r²SCAN+rVV10 gives the etch step (*Ge)2(*GeF)GeF + F2(g) → (*Ge)2GeF2 + *GeF2 (F2 breaking the Ge-Ge dimer bond) on F/Ge(100)-(2×1) with F-Ge-Ge-F dimers (1.28 nm² slab model) a zero-point energy difference, product minus isolated reactants of 0.06 eV.
r²SCAN+rVV10 gives the etch step HCl(g) → Cl (on 1 Al) + H (on 1 O) (HCl splitting its H-Cl bond, starting over Al and O) on adsorbate-free α-Al$_2$O$_3$(0001) (A = 1.37 nm² per surface cell) a difference in zero-point vibrational energy between the product and the separated reactants of 0.16 eV.
r²SCAN+rVV10 predicts that the etch step *MoO2 + *Cl → MoO2Cl(g) (the Mo is an adatom, and takes Cl from the terrace) on Mo(110) with a terrace Cl density of 0.9 per nm² (A = 1.12 nm² per surface cell) (remark: the open-shell product is less sure) has a ΔZPE for the step to the separated products of -0.02 eV.
r²SCAN+rVV10 gives the etch step (*Si)SiF3 + F(g) → *Si• + SiF4(g) (F• breaking the last Si-Si back bond; once the site has reacted with 2 HF) on (2×1)-reconstructed Si(100) carrying one H on every dimer atom (A = 1.18 nm² per surface cell) a zero-point contribution to the reaction energy with reactants and products both at infinite separation of 0.05 eV.
r²SCAN+rVV10 predicts that the etch step *NbF2 + *F → NbF3(g) (the Nb is an adatom, and takes F from the terrace) on Nb(110) with a terrace F density of 7.3 per nm² (A = 1.23 nm² per surface cell) (remark: the open-shell product is less sure) has a ΔZPE for the step to the separated products of -0.04 eV.
r²SCAN+rVV10 gives the reaction OH* + EtSH → SEt* + H2O (surface group's replacement) on OH-covered bixbyite Y$_2$O$_3$(111), bridging OH site density 3.1 per nm² (lateral cell area of 1.94 nm²) (remark: the product isn't quite the equation's) a ΔE$_{ZPE}$ of the overall reaction, from separated reactants to separated products of 0.01 eV.
r²SCAN+rVV10 predicts that the reaction Zn-O + H2O → Zn-OH + H-O of one molecule with one Zn-O bond in amorphous Zn2SiO4 (at one 1.9 Å bond picked as typical, with the attacked Zn bonded to 4 O, and the leaving O to 1 Si and 2 Zn at angles of 113° and 119° to the bond) (remark: a learned potential made the glass; other bonds change too; the attacked bond doesn't fully break; includes a lasting rearrangement of the glass) has a zero-point energy correction to the reaction energy (relative to the free gas and the empty glass) of 0.09 eV.
r²SCAN+rVV10 gives the reaction 2 P (top layer) → P2(g) + a dimer vacancy (desorption of a group V dimer) at the two atoms of one dimer (bare P and bare P) on clean strained Si(001)-(2×1), ε$_∥$ = −3.0% (lateral cell area of 2.22 nm²) a zero-point vibrational contribution to the energy of reaction to the separated products of -0.11 eV.
r²SCAN+rVV10 gives the reaction SiMe3(NMe2) → SiMe3* + NMe2* (dissociative adsorption) on adsorbate-free monoclinic WO$_3$(001) (lateral cell area of 1.08 nm²) (remark: a structure isn't fully relaxed) a zero-point vibrational contribution to the energy of reaction, with the separated reactants as the zero of energy and the product as the final state of 0.01 eV.
r²SCAN+rVV10 predicts that the reaction Si-O + H2O → Si-OH + H-O of one molecule with one Si-O bond in Si$_{40}$O$_{70}$ model of amorphous SiOₓ with x = 1.75 (single typical site: bond length 1.63 Å, Si under attack with 4 O neighbors, departing O with 2 Si neighbors and a bond angle of 139°) (remark: the glass is a bond-switching model; other bonds change too) has a zero-point energy correction to the reaction energy (relative to the free gas and the empty glass) of 0.14 eV.
r²SCAN+rVV10 gives the reaction SiH2Cl* + H* → SiH2* + HCl(g) (elimination from an adsorbed fragment; the group's Cl leaves with the other site's H, and its Si atom bonds to that site) at an atom of a step's edge and a top atom bonded to it (C-SiH2Cl and Si-H) on otherwise H-covered 4H-SiC(0001) with bilayer steps (2.62 nm² cell) (remark: the initial surface has a lower form) a zero-point vibrational contribution to the energy of reaction to the separated products of -0.11 eV.
r²SCAN+rVV10 gives the reaction Cl* + H* → HCl(g) (recombinative desorption) at facing atoms of two dimer rows (Si-Cl and Ge-H) on otherwise clean Si(001)-2×1 (2.36 nm² cell) (remark: a state with two lone dangling bonds may have a lower, spin-polarized form) a zero-point vibrational contribution to the energy of reaction to the separated products of -0.07 eV.
r²SCAN+rVV10 predicts that the etch step *WO + *Cl → WOCl(g) (the W is an adatom, and takes Cl from the terrace) on W(110) with a terrace Cl density of 3.5 per nm² (A = 1.13 nm² per surface cell) (remark: the open-shell product is less sure) has a ΔZPE for the step to the separated products of -0.05 eV.
r²SCAN+rVV10 predicts that the reaction Zr-O + NH3 → Zr-NH2 + H-O of one molecule with one Zr-O bond in ZrO$_2$ in the amorphous state (for one representative 2.04 Å Zr–O bond, attacked Zr coordinated by 6 O, leaving O by 3 Zr, at 106° and 142° to the breaking bond) (remark: a learned potential made the glass; other bonds change too; the molecule splits at another bond first; the attacked bond doesn't fully break) has a zero-point energy correction to the reaction energy (relative to the free gas and the empty glass) of 0.12 eV.
r²SCAN+rVV10 predicts that the etch step Cl2(g) → 2 Cl (each on 2 Ru) (Cl2 breaking its Cl-Cl bond) on bare ruthenium (10$\bar{1}$0) facet (A = 0.92 nm² per surface cell) (remark: its electronic state is in doubt; r2SCAN+rVV10's magnetism here may be an artefact) has a difference in zero-point vibrational energy between the product and the separated reactants of 0.03 eV.
r²SCAN+rVV10 gives the ligand transfer F* + Al(CH3)3 → CH3* + AlF(CH3)2, which hands CH3 to a top Ga atom (originally bonded to 3 F and 2 O) on fluorinated β-Ga2O3(010), with 11.6 F per nm² (1.37 nm² cell) (remark: the surface is metastable, as it has a lower form) a zero-point contribution to the reaction energy with reactants and products both at infinite separation of 0.06 eV.
r²SCAN+rVV10 gives the reaction H* + H* → H2(g) (recombinative desorption) at the two atoms of one dimer (C-H and C-H) on H-covered diamond(001)-2×1 (lateral cell area of 1.01 nm²) a zero-point vibrational contribution to the energy of reaction to the separated products of -0.38 eV.
r²SCAN+rVV10 gives the etch step *HfBr + HBr(g) → *HfBr-Br + H (on 1 O) (HBr splitting its H-Br bond; once the site has reacted with 1 HBr) on m-HfO$_2$($\bar{1}$11), clean surface (A = 1.31 nm² per surface cell) (remark: other bonds change too; the product isn't quite the equation's) a difference in zero-point vibrational energy between the product and the separated reactants of 0.14 eV.
r²SCAN+rVV10 predicts that the reaction RuCp2 → C10H9Ru* + H* (dissociative adsorption) on Pt(111), with a quarter layer of O in fcc hollows (2×2) (1.07 nm² cell) (remark: its electronic state is in doubt) has a zero-point vibrational contribution to the energy of reaction, with the separated reactants as the zero of energy and the product as the final state of -0.16 eV.
r²SCAN+rVV10 predicts that the reaction Si-O + NH3 → Si-NH2 + H-O of one molecule with one Si-O bond in amorphous Al2SiO5 (at one 1.61 Å bond picked as typical, with the attacked Si bonded to 4 O, and the leaving O to 1 Si and 1 Al at an angle of 150° to the bond) (remark: a learned potential made the glass; other bonds change too; the attacked bond doesn't fully break) has a zero-point energy correction to the reaction energy (relative to the free gas and the empty glass) of 0.15 eV.
r²SCAN+rVV10 gives the reaction Al-O + H2O → Al-OH + H-O of one molecule with one Al-O bond in Zr$_2$Al$_2$O$_7$ in the amorphous state (one typical bond, r(Al–O) = 1.81 Å, CN(attacked Al) = 5 O, CN(leaving O) = 1 Al + 2 Zr, θ at O = 112°, 133° relative to the bond) (remark: a learned potential made the glass; other bonds change too; the attacked bond doesn't fully break) a zero-point energy correction to the reaction energy (relative to the free gas and the empty glass) of 0.17 eV.
r²SCAN+rVV10 gives the reaction Si-N + H2O → Si-OH + H-N of one molecule with one Si-N bond in Hf$_2$Si$_2$O$_5$N$_2$ in the amorphous state (single representative site, d(Si–N) = 1.7 Å, attacked Si coordination: 2 O + 2 N, leaving N coordination: 3 Si, ∠Si–N–Si = 122° and 123° to the breaking bond) (remark: a learned potential made the glass; other bonds change too; the attacked bond doesn't fully break) a zero-point energy correction to the reaction energy (relative to the free gas and the empty glass) of 0.12 eV.
r²SCAN+rVV10 predicts that the etch step *IrF4 + *F → IrF5(g) (the Ir is an adatom, and takes F from the terrace) on Ir(111) with a terrace F density of 1.0 per nm² (A = 1.02 nm² per surface cell) (remark: other bonds change too; the open-shell product is less sure) has a ΔZPE for the step to the separated products of -0.01 eV.
r²SCAN+rVV10 predicts that the etch step *AuCl2 + *Cl → AuCl3(g) (the Au is an adatom, and takes Cl from the terrace) on Au(111) with a terrace Cl density of 5.2 per nm² (A = 1.16 nm² per surface cell) has a ΔZPE for the step to the separated products of -0.02 eV.
r²SCAN+rVV10 predicts that the etch step HCl(g) → Cl (on 2 Zn) + H (on 1 O) (HCl splitting its H-Cl bond, starting over In and O) on clean amorphous InGaZnO$_4$ surface (A = 1.16 nm² per surface cell) (remark: one patch of a glass that a learned potential made) has a difference in zero-point vibrational energy between the product and the separated reactants of 0.17 eV.
r²SCAN+rVV10 gives the etch step *OH + *OH → *O + H2O(g) (H2O forming from OH and a neighbouring OH; once the site has reacted with 2 HCl) on (100) face of MgO with no preadsorbed species (1.41 nm² slab model) (remark: the initial surface may have a lower form) a zero-point correction to the reaction energy (to the separated products) of -0.07 eV.
r²SCAN+rVV10 gives the reaction Mg (adatom) + Al (top layer) → Mg (top layer) + Al (adatom) (an adatom's exchange into the top layer) on bare AlAs(110) (lateral cell area of 1.36 nm²) a zero-point vibrational contribution to the energy of reaction of 0.00 eV.
r²SCAN+rVV10 gives the reaction N-H* + N-AlMeCl* → (N)2AlCl* + CH4 (later ligand exchange; following N-H* + AlMe2Cl → N-AlMeCl* + CH4; the grafted Al is bonded to one N and one NH2 of the surface) on AlN(10$\bar{1}$0) with NH$_2$ on every surface Al and H on every surface N, one per atom (lateral cell area of 0.93 nm²) (remark: may be largely strain) a zero-point vibrational contribution to the energy of reaction to the separated products of -0.06 eV.
r²SCAN+rVV10 gives the reaction Si-N + H2O → Si-OH + H-N of one molecule with one Si-N bond in amorphous SiOCN with 11% H (modelled as Si40O40N18C10H14) (at one 1.73 Å bond picked as typical, with the attacked Si bonded to 2 O, 1 N and 1 C, and the leaving N to 3 Si at angles of 116° and 118° to the bond) (remark: the glass is a bond-switching model; the attacked bond doesn't fully break) a zero-point energy correction to the reaction energy (relative to the free gas and the empty glass) of 0.15 eV.
r²SCAN+rVV10 predicts that the reaction Si-O + HF → Si-F + H-O of one molecule with one Si-O bond in MgSiO$_3$ in the amorphous state (for one 1.65 Å Si–O bond chosen for a low-energy transition state, attacked Si bonded to 4 O, leaving O bonded to 1 Si and 2 Mg at 93° and 113° to that bond) (remark: a learned potential made the glass; other bonds change too; the molecule splits at another bond first) has a zero-point energy correction to the reaction energy (relative to the free gas and the empty glass) of 0.12 eV.
r²SCAN+rVV10 gives the reaction RuCp2 → Ru(C5H5)* + C5H5* (dissociative adsorption) on clean rhodium (111) surface (lateral cell area of 0.99 nm²) (remark: r2SCAN+rVV10's magnetism here may be an artefact) a zero-point vibrational contribution to the energy of reaction, with the separated reactants as the zero of energy and the product as the final state of -0.07 eV.
r²SCAN+rVV10 gives the reaction Si-O + HF → Si-F + H-O of one molecule with one Si-O bond in densified amorphous SiO2 (at one 1.62 Å bond picked as typical, with the attacked Si bonded to 4 O, and the leaving O to 2 Si at an angle of 139° to the bond) (remark: the glass is a bond-switching model; the attacked bond doesn't fully break) a zero-point energy correction to the reaction energy (relative to the free gas and the empty glass) of 0.11 eV.